Calculated properties

Q: What does rev-vdW-DF2 give for Ni(cyclo[C(CHCH3)CHCHCHCH])(EtCp) adsorbed on Ni/Si-terminated NiSi(010) (axes b < a < c) (remark: this method missed its lab check; an adsorbate's ring lies on the surface, and has nearly left its metal)?
A: The E_form (ref. Ni(s), CH4(g), H2(g)) is 11.79 eV.

Q: What does HSE06-D3(BJ)//r²SCAN+rVV10 with a CCSD(T) cluster correction give for the etch step (*O)3SiF + FNO(g) → (*O)2SiF2 + *ONO (FNO breaking the Si-O back bond) on amorphous SiO2 with a surface F coverage of 4.1 nm⁻² (at the silicon atom that originally has one 1.56 Å Si-F bond and 1.61, 1.62 and 1.64 Å Si-O bonds, losing the 1.64 Å bond, 1.45 nm² per cell) (remark: r2SCAN+rVV10 missed its lab check on barriers; a lower path may exist; one patch of a glass that a learned potential made; one site of one small amorphous model; the surface is metastable, as it has a lower form)?
A: The E_act (adsorbed reactants → TS) is 0.73 eV, the TS energy relative to isolated reactants is 0.46 eV, the reverse activation energy is 1.77 eV and the overall energy barrier (largest rise from any state to a later one) is 0.73 eV.

Task: estimate the r²SCAN+rVV10//rev-vdW-DF2 result for the dissociation of adsorbed BH3 into adsorbed BH2 and H on Mo(110) with 2.3 preadsorbed Cp ligands per nm² (cell cross-section 1.75 nm^2) (remark: the same calculation in rev-vdW-DF2 missed its lab check on clean surfaces' barriers; the barrier may be too high, as the path starts above the reactants' lowest state; the clean surface's cell may differ in width).
Answer: change in transition-state energy from the clean surface, with both energies relative to the gas -0.04 eV

Q: What does ωB97M-V/SMD//B3LYP-D4 give for the aqueous species ScCl2(H2O)–OSc(OH)2(H2O) (before the bond indicated by the dash is attacked)?
A: The Wiberg index of the scissile Sc–O bond to the leaving group is 0.55, the IAO partial charge of the central Sc is 1.25 e, the intrinsic atomic orbital (IAO) charge of the departing oxygen is -0.83 e, the HOMO energy level (E_HOMO) is -10.514 eV and the E_LUMO (possibly a diffuse state) is 0.409 eV.

Task: estimate the HSE06 result for helium hopping between interstitial positions in theta-Al2O3 (C2/m, monoclinic) (path: the lowest for long-range travel along one line, charge 0) (remark: not checked against measurements).
Answer: lowest eigenvalue of the saddle-point elastic dipole tensor relative to the orientation-averaged ground state (positive for lattice expansion) -1.4 eV, intermediate principal value of the saddle-point elastic dipole tensor relative to the orientation-averaged ground state (positive = expansive) 0.3 eV and max. principal value of the migration dipole tensor, transition state minus orientational average of the ground state (> 0 for expansion) 9.5 eV

Task: estimate the r²SCAN on r²SCAN+rVV10 geometries result for a free-standing rutile (P42/mnm) TiO2(001) slab with 10 cation layers (2×2 (84 Å²), 2×[O ⟶ 2 Cl] on each face) (remark: not checked against measurements; these methods wrongly put other TiO2 phases below rutile).
Answer: relative energy with respect to bulk rutile (P42/mnm) and isolated HCl and H2O molecules at 0 K 213.0 meV per cation

Task: estimate the r²SCAN on HSE06 geometries result for ruthenium at a substitutional site (Ru_C) in C (Fd-3m, cubic) (defect charge -1, electron spin 1/2, point symmetry close to C_3v).
Answer: net unpaired spin on all carbon atoms combined 0.74 electrons and net unpaired spin on all ruthenium atoms combined 0.26 electrons

Q: What does r²SCAN+rVV10//rev-vdW-DF2 give for the reaction CuCl* + H* → Cu* + HCl* on Al/Cu-terminated η2-CuAl(001) (axes b < c < a) (remark: the same calculation in rev-vdW-DF2 missed its lab check; only an estimate, as no saddle converged; the top lies below the separated reactants or products)?
A: The activation energy Ea (reference: reactants adsorbed separately) is 1.98 eV.

Q: What does HSE06+rVV10 on r²SCAN+rVV10 geometries give for Ta adatom on free-standing 1H-MoSe2 monolayer with a MoSe_3 vacancy cut from the upper face, one Mo removed with three of its Se neighbours (remark: the same calculation in r2SCAN+rVV10 missed its lab check)?
A: The binding strength at the deepest site, measured from the isolated atom (positive if bound) is 9.34 eV, the ETS − E_free atom for penetration through the sheet is -8.14 eV, the energy change from an adatom on the pristine sheet to the most stable site is -6.95 eV and the transition-state energy for passing through the sheet, relative to an adatom on the pristine sheet is -5.74 eV.

Task: estimate the r²SCAN on r²SCAN+rVV10 geometries result for a Cl atom (in Cl3Si; bonded to Si, and to Zr of the surface; Cl-Si 2.26 Å, Cl-surface Zr 2.66 Å) of the adsorbed product of the step SiCl3* → SiCl2* + Cl* (earlier: Si2Cl6 dissociates at its bond to SiCl3; SiCl3 = trichlorosilyl) on bare m-ZrO2(-111) surface (coverage = 0.75/nm2) (remark: the product may have lower forms).
Answer: Cl Bader charge (ground state) -0.72 e, q_Bader(Cl) with the core hole (hole charge included) -0.03 e and change in adsorbate Bader electron population from the ground state to the core-hole state (overestimates electron transfer) 0.22

Task: estimate the TASK result for a near-interfacial O vacancy in the am-Al2O3/ZnO(11-20) heterostructure (a-Al2O3 side, 1.7 Å from interface 1, site with 3 Al nearest neighbors) (remark: one site in one model; a nearby site is lower; a lower state of another sort isn't counted; a lower structure may be missing; the same calculation in HSE06 missed its lab check).
Answer: Hubbard U of the defect level, U_eff, with q = +1 as the middle charge state -1.34 eV

Task: estimate the rev-vdW-DF2 result for the HF/Ir(100) adsorption system.
Answer: d(F–H) in the adsorbate 0.95 Å

Task: estimate the r2SCAN result for magnesium hopping between interstitial positions in HfN (Fm-3m, cubic) (remark: not checked against measurements).
Answer: migration energy for three-dimensional diffusion 1.81 eV and formation energy of the highest transition state for Mg migration, referenced to bulk Mg 11.55 eV

Q: What does r²SCAN+rVV10 give for one Si atom on free-standing graphene with a six-atom hole (one ring) whose 6 rim atoms each carry one F (where it lands)?
A: The harmonic wavenumber ν̃ of the highest-frequency guest mode (rigid membrane) is 459 cm^-1, the harmonic vib. freq. of the guest (2nd highest, frozen host) is 147 cm^-1 and the harmonic wavenumber ν̃ of the 3rd highest guest mode (rigid sheet) is 110 cm^-1.

Q: What does r2SCAN give for the oxygen-vacancy–fluorine complex near the interface of o-Hf0.5Zr0.5O2(100) grown on a-SiO2 (distance from interface 1 into the amorphous SiO2: 1.9 Å) (remark: one site in one model; the defect moves or rebonds away from this site; a nearby site is lower; a lower state of another sort isn't counted; not checked against measurements)?
A: The binding energy (positive if bound) relative to interstitial F 5.9 Å into the amorphous SiO2 (Fermi level at the VBM of orthorhombic Hf0.5Zr0.5O2) is 3.92 eV.

Task: estimate the r2SCAN result for an In atom (with a share of the trapped electrons; neighbours O at 2.13, 2.17, 2.19 and 2.33 Å; nearest metal In at 2.98 Å; 3.35 Å from the defect) at interstitial H (charge -1; as a hydroxyl; nearest metals In at 2.4 Å, In at 2.5 Å, Zn at 2.6 Å, In at 2.7 Å and In at 2.8 Å) in amorphous oxide of In and Zn in the atomic ratio 2:1 (remark: such values missed their lab check, which had only other elements; a learned potential made the glass; it may ionize in a larger cell; metals trap two of the electrons, and in HSE06 such forms are almost never as stable as charge +1; includes a lasting rearrangement of the glass).
Answer: ¹¹⁵In C_Q -151 MHz and electric field gradient asymmetry parameter 0.77

Q: What does HSE06-D3(BJ)//r²SCAN+rVV10 give for the etch step (*Ge)GeCl3 + Cl(g) → *Ge• + GeCl4(g) (Cl• breaking the last Ge-Ge back bond) on Ge(111) with every top Ge atom bearing a single H (1.25 nm^2 surface supercell) (remark: not checked against measurements; its electronic state is in doubt)?
A: The product desorption energy is 0.46 eV.

Task: estimate the HSE06 result for a zinc–magnesium defect pair (Zn_Al–Mg_Al) in 2H-AlN (charge +1, spin 3/2, about C1 symmetry, nucleus: N with 2 Al at 1.87 Å, 1 Zn at 2.00 Å and 1 Mg at 2.04 Å, 3.31 Å from the atom with the most spin) (remark: the ground state is unsure).
Answer: isotropic part of the nitrogen-14 hyperfine tensor 4.65 MHz, ¹⁴N anisotropic hyperfine constant b (A∥ = a + 2b) 8.35 MHz, ¹⁴N quadrupole coupling constant e²qQ/h 4.79 MHz, asymmetry parameter η 0.16, spin density integrated over the atom's Voronoi cell 0.552 electrons and Ns↑ − Ns↓ in the atom's PAW sphere 0.012 electrons

Task: estimate the ωB97M-V/SMD//B3LYP-D4 with no outer waters result for the [VO2(C2H5NO2)2(H2O)]⁺ cation in water (trigonal bipyramidal, singlet, ligand bound by 2 carboxyl O, protonated at amine N ×2; ligand, in any protonation state: glycinate).
Answer: minimum WBI of the V–O bonds to the ligand's carboxyl donor atoms 0.40, largest Wiberg index of the V–O bonds to carboxyl donor atoms 0.44, lowest V–oxo Wiberg bond index 1.85, highest V–oxo Wiberg bond order 1.86 and Wiberg bond index for V–O(aqua) 0.30

Q: What does r2SCAN give for an O vacancy in amorphous In-Sc oxide (In:Sc = 5:1) (mean over sites) (remark: a learned potential made the glass; not checked against measurements)?
A: The minimum one-hop energy barrier for vacancy migration, charge +2 is 0.60 eV.

Q: What does rev-vdW-DF2 on r²SCAN+rVV10 geometries give for the reaction Zn-O + HBr → Zn-Br + H-O of one molecule with one Zn-O bond in amorphous phase of InGaZnO4 (at one 1.97 Å bond picked for a low product, with the attacked Zn bonded to 4 O, and the leaving O to 2 Zn and 2 In at angles of 84°, 113° and 166° to the bond) (remark: the same calculation in r2SCAN+rVV10 missed its lab check on reaction energies; a learned potential made the glass; other bonds change too; the search is unsure in glasses with a metal; the molecule falls apart with no barrier; the attacked bond doesn't fully break)?
A: The energy of reaction from the separated gas molecule and glass, negative when energetically favored is -0.65 eV.

Task: estimate the PBEsol ΔSCF on r²SCAN+rVV10 geometries result for a surface Hf atom (bonded to 5 O and N, and to F of the adsorbate; 1.1 Å below the adsorbate-free surface's top heavy atom; one of 2 alike) beside reacted hexafluorobutadiene (split into C4F5 (on O) and F (on Hf)) on aminated (001)-oriented monoclinic HfO2 with surface densities of 3.8 nm⁻² for bridging NH2 and 3.8 nm⁻² for bridging OH (coverage = 0.95/nm2) (remark: its lab check passed, but had no case like this; the surface is metastable, as it has a lower form; other products may be lower; less sure for a transition metal in a compound).
Answer: Hf 4f7/2 BE shift from the substrate signal -0.18 eV

Q: What does r²SCAN+rVV10 give for Er-doped polar orthorhombic HfO2 (Pca2₁) with Er on 6.25% of cation sites and charge-compensating vacancies on 1.56% of O sites (ε = 0% (biaxial), (111) film, Hf30Er2O63 SQS supercell, uniform P reversal along the tetragonal-mediated path) (remark: not checked against measurements)?
A: The transition-state energy for polarization switching, relative to the initial polar state is 68.7 meV per formula unit, the ΔE between final and initial polarization states, E_final − E_initial, with dopants kept on their original sites is 15.8 meV per formula unit, the Ps along c (ΔP/2) is 49.4 μC/cm² and the out-of-plane spontaneous polarisation is 28.7 μC/cm².

Task: estimate the LAK on r²SCAN geometries result for an In atom (bonded to 6 O; 3.24 Å from the defect) at interstitial H (charge -1; as H on metal; nearest metals In at 1.9 Å, In at 1.9 Å, In at 3.2 Å, In at 3.2 Å and In at 3.5 Å) in amorphous oxide of In and Zn in the atomic ratio 5:1 (remark: such values missed their lab check, which had only other elements; a learned potential made the glass; usually not the lowest form at this charge; includes a lasting rearrangement of the glass).
Answer: ¹¹⁵In C_Q 165 MHz